compound  space group  method  result
NH₄GaBP₂O₈(OH)  P2₁/c  r²SCAN  modulus of rigidity 33.3 GPa; Young's modulus E 82.6 GPa; Poisson's ratio 0.24; theoretical density 2.79 g/cm3; bulk modulus 43.6 GPa; universal elastic anisotropy index 2.0
ordered Ba₁.₅Sr₀.₅Ge  Ibam  r²SCAN  electron effective mass 0.14 m_e
Sc₂Ni₉In  R3̄m  r²SCAN  absolute value of the nuclear quadrupole coupling constant of indium 200 MHz; highest In NQR frequency 33.4 MHz
SrPtOsO₆  P312  r²SCAN shifted to the HSE06 gap  n(E ⊥ c) at 589 nm 2.70; index of refraction for c-polarized light (589 nm) 2.07
TlPb₂Cl₅  P2₁/c  r²SCAN+rVV10 shifted to the HSE06 gap  direct-transition absorption onset at α = 1 × 10⁴ cm⁻¹ 4.35 eV; calculated onset energy in excess of the band gap Eg 0.17 eV; direct-transition absorption onset at α = 10 × 10⁴ cm⁻¹ 4.67 eV; optical absorption coefficient for vertical transitions at a wavelength of 589 nm 0.00 per μm; theoretical maximum power conversion efficiency of a 0.5 μm thick solar cell from direct absorption 0.0 %
BaZn₂In₂  I4/mmm  r²SCAN  real relative permittivity (n² − k²) at 633 nm -6.0; ε2 at 633 nm 17
Ba₂AuZrTe₅  Cmc2₁  r²SCAN+rVV10  Ba 5d partial density of states at the Fermi level per eV per Ba atom 0.074; Au 5d partial density of states at the Fermi level per eV per Au atom 0.30; Zr 4d partial density of states at the Fermi level per eV per Zr atom 0.30; Te 5s partial density of states at the Fermi level per eV per Te atom 0.004; Te 5p partial density of states at the Fermi level per eV per Te atom 0.51
CdIn₂GeN₄  I4̄2m  r²SCAN shifted to the HSE06 gap  refractive index n (λ → ∞) 2.56; high-frequency dielectric constant 6.53; n at 589 nm 2.61; long-wavelength Δn 0.020; Δn at 589 nm 0.085; direct-transition absorption onset at α = 1 × 10⁴ cm⁻¹ 1.21 eV
SiO₂  I4/mcm  r²SCAN  Bader volume averaged over Si sites 2.7 Å3; Bader volume averaged over O sites 18.6 Å3
Y₂HfRh₅Ga₂  P4/mbm  r²SCAN  Y 4d partial density of states at the Fermi level per eV per Y atom 0.26; Hf 5d partial density of states at the Fermi level per eV per Hf atom 0.34; Rh 4d partial density of states at the Fermi level per eV per Rh atom 0.28; Ga 4s partial density of states at the Fermi level per eV per Ga atom 0.047; Ga 4p partial density of states at the Fermi level per eV per Ga atom 0.20
Mg₅Pd₃Ag  P6₃/mcm  r²SCAN  Pd 4d partial density of states at the Fermi level per eV per Pd atom 0.13; Ag 4d partial density of states at the Fermi level per eV per Ag atom 0.036
Ti₂Rh₃Pd₃  Pmmm  r²SCAN  average Bader charge of Ti 1.57 e; average Bader charge of Rh -0.53 e; average Bader charge of Pd -0.51 e